DFT results

formula; space group; case; method; remark; cleaving energy [J/m^2]
GeBi2S4; R-3m; sheet, 1 layer; rVV10; -; 0.38
niobium(IV) sulfide (NbS2); #187; ultrathin sheet, 4-layer slab; r2SCAN+D3(BJ); doubtful; 0.45
Zr2HfS3Se3; #8; ultrathin sheet, layer count 1; r2SCAN+D3(BJ); -; 0.33
MoNbS2Se2; #8; ultrathin sheet, 2-layer slab; rVV10; -; 0.54
Sn5S6Se4; #12; ultrathin sheet, 2-layer slab; r2SCAN+D3(BJ); -; 0.30
HPbOI; #12; ultrathin sheet, 2-layer slab; rVV10; -; 0.54
Sn3TaS6Se2; #6; ultrathin sheet, layer count 1; r2SCAN+D3(BJ); -; 0.30
Sb4S3Te3; #10; ultrathin sheet, 3-layer slab; rVV10; doubtful; 0.39
Ga5InTeSe5; #8; ultrathin sheet, layer count 1; PET-OMat-S+D3(BJ) (machine-learned potential); -; 0.30
TiVSnS6; R3; sheet, 1 layer; r2SCAN+D3(BJ); -; 0.38
MoZrTi2Te8; #10; ultrathin sheet, 2-layer slab; r2SCAN+rVV10; not the ground state; 0.38
SiSbTe3; #148; ultrathin sheet, 2-layer slab; rVV10; -; 0.39
tantalum(IV) telluride (TaTe2); #160; ultrathin sheet, 3-layer slab; r2SCAN+D3(BJ); -; 0.49
ScBi2SbSe6; Cm; sheet, 2 layers; HSE06+D3; -; 0.24
VPtS4; C2/m; sheet, 1 layer; r2SCAN+rVV10; -; 0.38
Hf2PtSe3Te3; Cm; sheet, 2 layers; r2SCAN+D3(BJ); -; 0.37